monoclinic Zr4Tl2S (zirconium thallium sulfide) in C2/m, (31-1) surface by the study of adsorption in HSE06 (starting from r2SCAN's structures) → adsorption energy of H by HSE06 -1.21 eV
trigonal BaMg7Zn4O12 (barium magnesium zinc oxide) in P3m1 by r2SCANh → calculated band gap 3.4 eV
orthorhombic Sr-Pd-Cd compound SrPdCd4 in Cmcm by r²SCAN → energy of formation -0.3 eV per atom
hexagonal Mg-Ti compound MgTi35 in P-6m2 by DFT-LDA → density 4.85 g/cm³, energy above competing phases 38 meV/atom, states at Fermi level 0.92 per eV per atom
(301)-oriented tetragonal Ni-Pd compound Ni5Pd4 surface in I4/mmm by r²SCAN → surface energy 1.6 J/m²
tetragonal Ti-Ni-Zn compound Ti3NiZn2 in P4mm by r²SCAN → bulk modulus 134 GPa
Sc6TeO12 in R-3 by HSE06 with spin-orbit coupling where it matters, at 300 K → density-of-states mass of the electrons in HSE06 1.92 mₑ
orthorhombic ZrSnO4 (zirconium tin oxide) in Cmmm by r2SCAN+rVV10 → calculated band gap 2.8 eV
NaInS2 in R-3m by HSE → calculated least direct gap 3.03 eV
tetragonal Hf-Au compound HfAu2 in I4/mmm by r²SCAN (remark: the magnetic order is undecided) → net moment 0.1 μB per atom
hexagonal Ce2Ir12Ge7 (cerium iridium germanide) in P-6 by r²SCAN → density 15.21 g/cm³, energy above competing phases 15 meV/atom, cohesive energy 6.25 eV/atom, states at Fermi level 0.50 per eV per atom
orthorhombic NaBi3O4I2 in Amm2 by derived from HSE06, and from the study of self-trapping (r2SCAN, with the carrier's self-interaction removed), with any spin-orbit correction → calculated band gap, with any spin-orbit shift, less the depth of the self-trapped hole's level 1.24 eV
trigonal Ti-W compound TiW2 in P-3m1 by r²SCAN (remark: the magnetic order is undecided) → net moment 0.0 μB per atom
trigonal HgSb2 (mercury antimonide) in P-3m1 by r²SCAN → bulk modulus 26 GPa
RbSr3Pt8 in R3m by r2SCAN, for its lowest face → surface energy 0.80 J/m², work function 2.26 eV
cubic Y3InO6 (yttrium indium oxide) in Ia-3 by r²SCAN → volume 14 Å³ per atom
rhombohedral Al2S3 (aluminum sulfide) in R-3c by the study of doping limits (r2SCAN+rVV10, against HSE06's band edges) → n-type doping limit below the conduction-band bottom 0.17 eV, p-type doping limit above the valence-band top 0.48 eV
tetragonal Sr23Ca8AgO32 (strontium calcium silver oxide) in P4/mmm by r2SCAN0 → calculated band gap 1.8 eV
monoclinic GeSi2Se6 in C2/c by HSE → calculated least direct gap 2.08 eV, calculated band gap with spin-orbit coupling 2.08 eV
Nb5Si3 in I4/mcm, (411) surface by r²SCAN → surface energy 2.4 J/m²
hexagonal NaZnP (sodium zinc phosphide) in P63/mmc by r²SCAN → electronic permittivity by r2SCAN 7.90
monoclinic PrIO5 in C2/c by r²SCAN → density 5.53 g/cm³, energy above competing phases 58 meV/atom
orthorhombic MoPt2Si3 (molybdenum platinum silicide) in Pmc21 by r²SCAN → bulk modulus 208 GPa
rhombohedral CuGe64 (copper germanide) in R-3m, argon interstitial by r²SCAN → binding energy of one added Ar atom -4.70 eV, volume that one added Ar atom takes up 29.4 Å³, change of the cell's net moment with one Ar atom added 0.00 μB